LaCu₂Ga₃ (space group P6/mmm, No. 191), +1.6% biaxial strain in the (10-10) plane by PET-OMat-S (machine-learned potential) (remark: without LO-TO splitting) → highest-frequency Γ mode without LO–TO splitting 224 cm^-1
zinc(II) oxide (ZnO) (space group P6₃mc, No. 186), -1% biaxial strain in the (11-20) plane by GGA-PBEsol (remark: without LO-TO splitting) → highest-frequency Γ mode without LO–TO splitting 546 cm^-1
Co₃PtN (space group Pm3̄m, No. 221) by HSE (remark: without LO-TO splitting) → highest-frequency Γ mode without LO–TO splitting 619 cm^-1
LaNi2As2 (space group I4/mmm), +1.5% biaxial strain in the (001) plane by GGA-PBEsol (remark: without LO-TO splitting) → highest-frequency Γ mode without LO–TO splitting 240 cm^-1